| crystal | space group | functional | net magnetic moment μ [μB/atom] |
|---|---|---|---|
| MgZn2P2 | Ibca | r²SCAN | 0.0 |